Calculated properties

rev-vdW-DF2 gives the reaction 2 RuH2(PF3)4(g) + 3 SiH4(g) → Ru2Si3(s) + 8 PF3(g) + 8 H2(g) (remark: this method missed its lab check, putting depositions too far uphill) a ZPE-uncorrected reaction energy (electronic energies only) of 0.65 eV, a thermodynamic driving force as ΔG of reaction at 200 °C, each gas at 1 bar of -7.22 eV, a thermodynamic driving force as ΔG of reaction at 300 °C, each gas at 1 bar of -8.69 eV and a thermodynamic driving force as ΔG of reaction at 400 °C, each gas at 1 bar of -10.17 eV.
r2SCAN+rVV10//rev-vdW-DF2 predicts that the reaction MoOCl4(g) + 4/3 Al(CH3)3(g) → Mo(s) + 4/3 AlCl3(g) + CO(g) + 3/2 H2(g) + 3 CH3(g) (remark: this method missed its lab check, putting depositions too far uphill) has a ZPE-uncorrected reaction energy (electronic energies only) of 3.72 eV, a thermodynamic driving force as ΔG of reaction at 200 °C, each gas at 1 bar of 0.38 eV, a thermodynamic driving force as ΔG of reaction at 300 °C, each gas at 1 bar of -0.20 eV and a thermodynamic driving force as ΔG of reaction at 400 °C, each gas at 1 bar of -0.78 eV.
rev-vdW-DF2 predicts that the reaction 2 Al(CH3)3(g) + 1/2 [CoCl2]2(g) + H2(g) → Co(s) + 2 Al(CH3)2Cl(g) + 2 CH4(g) (remark: this method missed its lab check, putting depositions too far uphill) has a ZPE-uncorrected reaction energy (electronic energies only) of -4.45 eV, a thermodynamic driving force as ΔG of reaction at 200 °C, each gas at 1 bar of -4.33 eV, a thermodynamic driving force as ΔG of reaction at 300 °C, each gas at 1 bar of -4.34 eV and a thermodynamic driving force as ΔG of reaction at 400 °C, each gas at 1 bar of -4.34 eV.
optB88-vdW//rev-vdW-DF2 gives the reaction TiI4(g) + 3/5 [AlI3]2(g) + 7/2 H2(g) → TiAl(s) + 1/5 AlI3(g) + 7 HI(g) (remark: this method missed its lab check, putting depositions too far uphill) a ZPE-uncorrected reaction energy (electronic energies only) of 7.48 eV, a thermodynamic driving force as ΔG of reaction at 200 °C, each gas at 1 bar of 5.76 eV, a thermodynamic driving force as ΔG of reaction at 300 °C, each gas at 1 bar of 5.45 eV and a thermodynamic driving force as ΔG of reaction at 400 °C, each gas at 1 bar of 5.15 eV.
r2SCAN+rVV10//rev-vdW-DF2 predicts that the reaction Ta(N(CH3)2)5(g) + 3 Al(CH3)3(g) + 2 H2(g) → Al3Ta(s) + 5 CH3NCH2(g) + 9 CH4(g) (remark: this method missed its lab check, putting depositions too far uphill) has a ZPE-uncorrected reaction energy (electronic energies only) of -0.19 eV, a thermodynamic driving force as ΔG of reaction at 200 °C, each gas at 1 bar of -5.01 eV, a thermodynamic driving force as ΔG of reaction at 300 °C, each gas at 1 bar of -5.99 eV and a thermodynamic driving force as ΔG of reaction at 400 °C, each gas at 1 bar of -6.95 eV.
rev-vdW-DF2 gives the reaction Ni(tmeda)Cl2(g) + 5/2 SiH3CH3(g) → NiSi2(s) + tmeda(g) + 1/2 SiCl4(g) + 5/2 H2(g) + 5/2 CH4(g) (tmeda: tetramethylethylenediamine) (remark: this method missed its lab check, putting depositions too far uphill) a ZPE-uncorrected reaction energy (electronic energies only) of -2.98 eV, a thermodynamic driving force as ΔG of reaction at 200 °C, each gas at 1 bar of -4.63 eV, a thermodynamic driving force as ΔG of reaction at 300 °C, each gas at 1 bar of -4.96 eV and a thermodynamic driving force as ΔG of reaction at 400 °C, each gas at 1 bar of -5.29 eV.
r2SCAN+rVV10//rev-vdW-DF2 gives the reaction Ta(CH3O)5(g) + 2 SiHCl3(g) → TaSi2(s) + 5 CO(g) + 11/2 H2(g) + 6 HCl(g) (remark: this method missed its lab check, putting depositions too far uphill) a ZPE-uncorrected reaction energy (electronic energies only) of 16.21 eV, a thermodynamic driving force as ΔG of reaction at 200 °C, each gas at 1 bar of 5.88 eV, a thermodynamic driving force as ΔG of reaction at 300 °C, each gas at 1 bar of 4.12 eV and a thermodynamic driving force as ΔG of reaction at 400 °C, each gas at 1 bar of 2.35 eV.
rev-vdW-DF2 predicts that the reaction WOCl4(g) + 5 SiH4(g) → WSi2(s) + 2 SiCl2(g) + SiO(g) + 10 H2(g) (remark: this method missed its lab check, putting depositions too far uphill) has a ZPE-uncorrected reaction energy (electronic energies only) of 0.89 eV, a thermodynamic driving force as ΔG of reaction at 200 °C, each gas at 1 bar of -3.51 eV, a thermodynamic driving force as ΔG of reaction at 300 °C, each gas at 1 bar of -4.34 eV and a thermodynamic driving force as ΔG of reaction at 400 °C, each gas at 1 bar of -5.19 eV.
rev-vdW-DF2 predicts that the net deposition reaction NbBr5 (g) + 13⁄4 SiH3N(CH3)2 (g) -> NbSi2 (s) + 5⁄4 SiBr4 (g) + 13⁄4 CH3NCH2 (g) + 13⁄2 H2 (g) (remark: this method missed its lab check, putting depositions too far uphill) has a ZPE-uncorrected reaction energy (electronic energies only) of 2.71 eV, a thermodynamic driving force as ΔG of reaction at 200 °C, each gas at 1 bar of -1.83 eV, a thermodynamic driving force as ΔG of reaction at 300 °C, each gas at 1 bar of -2.61 eV and a thermodynamic driving force as ΔG of reaction at 400 °C, each gas at 1 bar of -3.41 eV.
r2SCAN+rVV10//rev-vdW-DF2 predicts that the reaction Ir(acac)(CO)2(g) + Al(CH3)3(g) → IrAl(s) + CH3C(O)CHCCH2(g) + 2/3 CH3CCH(g) + 3 CO(g) + 11/3 H2(g) (acac: acetylacetonate) (remark: this method missed its lab check, putting depositions too far uphill) has a ZPE-uncorrected reaction energy (electronic energies only) of 5.64 eV, a thermodynamic driving force as ΔG of reaction at 200 °C, each gas at 1 bar of 0.80 eV, a thermodynamic driving force as ΔG of reaction at 300 °C, each gas at 1 bar of -0.03 eV and a thermodynamic driving force as ΔG of reaction at 400 °C, each gas at 1 bar of -0.85 eV.
r2SCAN+rVV10//rev-vdW-DF2 gives the reaction Al(C2H5)3(g) + Rh(CH2CHCH2)(CO)2(g) → RhAl(s) + CH3CHCH2(g) + 3 C2H4(g) + 2 CO(g) + H2(g) (remark: this method missed its lab check, putting depositions too far uphill) a ZPE-uncorrected reaction energy (electronic energies only) of 1.35 eV, a thermodynamic driving force as ΔG of reaction at 200 °C, each gas at 1 bar of -2.22 eV, a thermodynamic driving force as ΔG of reaction at 300 °C, each gas at 1 bar of -2.88 eV and a thermodynamic driving force as ΔG of reaction at 400 °C, each gas at 1 bar of -3.52 eV.
RPBE//rev-vdW-DF2 predicts that the reaction Ru(acac)3(g) + 3/2 H2(g) → Ru(s) + 6 C2H4(g) + 3 CO2(g) (acac: acetylacetonate) (remark: this method missed its lab check, putting depositions too far uphill) has a ZPE-uncorrected reaction energy (electronic energies only) of 0.64 eV, a thermodynamic driving force as ΔG of reaction at 200 °C, each gas at 1 bar of -4.63 eV, a thermodynamic driving force as ΔG of reaction at 300 °C, each gas at 1 bar of -5.67 eV and a thermodynamic driving force as ΔG of reaction at 400 °C, each gas at 1 bar of -6.69 eV.
optB88-vdW//rev-vdW-DF2 predicts that the reaction 1/2 Co2(CO)8(g) + 2 SiH4(g) → CoSi2(s) + 4 CO(g) + 4 H2(g) (remark: this method missed its lab check, putting depositions too far uphill) has a ZPE-uncorrected reaction energy (electronic energies only) of 1.66 eV, a thermodynamic driving force as ΔG of reaction at 200 °C, each gas at 1 bar of -2.01 eV, a thermodynamic driving force as ΔG of reaction at 300 °C, each gas at 1 bar of -2.70 eV and a thermodynamic driving force as ΔG of reaction at 400 °C, each gas at 1 bar of -3.39 eV.
rev-vdW-DF2 predicts that the reaction 1/2 [IrCl3]2(g) + 1/2 B2H6(g) → Ir(s) + BCl3(g) + 3/2 H2(g) (remark: this method missed its lab check, putting depositions too far uphill) has a ZPE-uncorrected reaction energy (electronic energies only) of -3.30 eV, a thermodynamic driving force as ΔG of reaction at 200 °C, each gas at 1 bar of -4.31 eV, a thermodynamic driving force as ΔG of reaction at 300 °C, each gas at 1 bar of -4.48 eV and a thermodynamic driving force as ΔG of reaction at 400 °C, each gas at 1 bar of -4.65 eV.
r2SCAN+rVV10//rev-vdW-DF2 gives the reaction Rh(EtCp)(cod)(g) + 81/2 H2O2(g) → Rh(s) + 15 CO2(g) + 51 H2O(g) (cod: 1,5-cyclooctadiene) (remark: this method missed its lab check, putting depositions too far uphill) a ZPE-uncorrected reaction energy (electronic energies only) of -129.01 eV, a thermodynamic driving force as ΔG of reaction at 200 °C, each gas at 1 bar of -145.99 eV, a thermodynamic driving force as ΔG of reaction at 300 °C, each gas at 1 bar of -149.34 eV and a thermodynamic driving force as ΔG of reaction at 400 °C, each gas at 1 bar of -152.59 eV.
r2SCAN+rVV10//rev-vdW-DF2 predicts that the reaction 2 RhAl(s) + RhF6(g) → 2 AlF3(s) + 3 Rh(s) (remark: this method missed its lab check, putting depositions too far uphill) has a ZPE-uncorrected reaction energy (electronic energies only) of -17.10 eV, a thermodynamic driving force as ΔG of reaction at 200 °C, each gas at 1 bar of -15.91 eV, a thermodynamic driving force as ΔG of reaction at 300 °C, each gas at 1 bar of -15.68 eV and a thermodynamic driving force as ΔG of reaction at 400 °C, each gas at 1 bar of -15.45 eV.
r2SCAN+rVV10//rev-vdW-DF2 gives the reaction Ni(iPr-dad)2(g) + 1/3 Si3H8(g) → NiSi(s) + 10/3 CH3CHCH2(g) + 2 CH3CN(g) + 2 HCN(g) + 10/3 H2(g) (iPr-dad: 1,4-diisopropyl-1,4-diazabutadiene) (remark: this method missed its lab check, putting depositions too far uphill) a ZPE-uncorrected reaction energy (electronic energies only) of 6.31 eV, a thermodynamic driving force as ΔG of reaction at 200 °C, each gas at 1 bar of -1.88 eV, a thermodynamic driving force as ΔG of reaction at 300 °C, each gas at 1 bar of -3.37 eV and a thermodynamic driving force as ΔG of reaction at 400 °C, each gas at 1 bar of -4.85 eV.
r2SCAN+rVV10//rev-vdW-DF2 predicts that the reaction Co(iPr-dad)2(g) + 1/3 Si3H8(g) → CoSi(s) + 2 CH3CH(CH3)NCCHNC(CH3)CH3(g) + 10/3 H2(g) (iPr-dad: 1,4-diisopropyl-1,4-diazabutadiene) (remark: this method missed its lab check, putting depositions too far uphill) has a ZPE-uncorrected reaction energy (electronic energies only) of 3.06 eV, a thermodynamic driving force as ΔG of reaction at 200 °C, each gas at 1 bar of -0.38 eV, a thermodynamic driving force as ΔG of reaction at 300 °C, each gas at 1 bar of -0.98 eV and a thermodynamic driving force as ΔG of reaction at 400 °C, each gas at 1 bar of -1.58 eV.
RPBE//rev-vdW-DF2 gives the reaction Co(EtCp)2(g) + Al(CH3)3(g) → CoAl(s) + 31/14 cyclo[C(CHCH3)CHCHCHCH](g) + 23/14 H2(g) + 3/2 CH4(g) (remark: this method missed its lab check, putting depositions too far uphill) a ZPE-uncorrected reaction energy (electronic energies only) of 0.22 eV, a thermodynamic driving force as ΔG of reaction at 200 °C, each gas at 1 bar of -2.02 eV, a thermodynamic driving force as ΔG of reaction at 300 °C, each gas at 1 bar of -2.41 eV and a thermodynamic driving force as ΔG of reaction at 400 °C, each gas at 1 bar of -2.80 eV.
RPBE//rev-vdW-DF2 gives the reaction Ni(iPr-dad)2(g) + Al(C2H5)3(g) → NiAl(s) + 4 CH3CCH(g) + 3 C2H4(g) + 4 HCN(g) + 15/2 H2(g) (iPr-dad: 1,4-diisopropyl-1,4-diazabutadiene) (remark: this method missed its lab check, putting depositions too far uphill) a ZPE-uncorrected reaction energy (electronic energies only) of 14.22 eV, a thermodynamic driving force as ΔG of reaction at 200 °C, each gas at 1 bar of 0.02 eV, a thermodynamic driving force as ΔG of reaction at 300 °C, each gas at 1 bar of -2.43 eV and a thermodynamic driving force as ΔG of reaction at 400 °C, each gas at 1 bar of -4.89 eV.
r2SCAN+rVV10//rev-vdW-DF2 gives the reaction 2 Ir(s) + B2H6(g) → 2 IrB(s) + 3 H2(g) (remark: not checked against measurements) a ZPE-uncorrected reaction energy (electronic energies only) of -0.87 eV, a thermodynamic driving force as ΔG of reaction at 200 °C, each gas at 1 bar of -2.24 eV, a thermodynamic driving force as ΔG of reaction at 300 °C, each gas at 1 bar of -2.45 eV and a thermodynamic driving force as ΔG of reaction at 400 °C, each gas at 1 bar of -2.67 eV.
optB88-vdW//rev-vdW-DF2 predicts that the reaction 5 Al(C2H5)3(g) + TaCl5(g) → Ta(s) + 5 Al(C2H5)2Cl(g) + 5/2 C2H4(g) + 5/2 C2H6(g) (remark: this method missed its lab check, putting depositions too far uphill) has a ZPE-uncorrected reaction energy (electronic energies only) of -1.61 eV, a thermodynamic driving force as ΔG of reaction at 200 °C, each gas at 1 bar of -4.35 eV, a thermodynamic driving force as ΔG of reaction at 300 °C, each gas at 1 bar of -4.91 eV and a thermodynamic driving force as ΔG of reaction at 400 °C, each gas at 1 bar of -5.44 eV.
optB88-vdW//rev-vdW-DF2 gives the reaction MoOCl4(g) + 5 SiH4(g) → MoSi2(s) + 2 SiCl2(g) + SiO(g) + 10 H2(g) (remark: this method missed its lab check, putting depositions too far uphill) a ZPE-uncorrected reaction energy (electronic energies only) of 0.50 eV, a thermodynamic driving force as ΔG of reaction at 200 °C, each gas at 1 bar of -3.89 eV, a thermodynamic driving force as ΔG of reaction at 300 °C, each gas at 1 bar of -4.72 eV and a thermodynamic driving force as ΔG of reaction at 400 °C, each gas at 1 bar of -5.56 eV.
rev-vdW-DF2 predicts that the reaction Ru(EtCp)2(g) + 3/2 SiH3Cl(g) → RuSi(s) + 2 cyclo[C(CHCH3)CHCHCHCH](g) + 1/2 SiHCl3(g) + 3 H2(g) (remark: this method missed its lab check, putting depositions too far uphill) has a ZPE-uncorrected reaction energy (electronic energies only) of 0.97 eV, a thermodynamic driving force as ΔG of reaction at 200 °C, each gas at 1 bar of -1.43 eV, a thermodynamic driving force as ΔG of reaction at 300 °C, each gas at 1 bar of -1.86 eV and a thermodynamic driving force as ΔG of reaction at 400 °C, each gas at 1 bar of -2.29 eV.